Crystal, Space group, Functional, Largest spin moment on one atom [μB]
Gd2PdGa12, P4/nbm, PBE+U, 6.940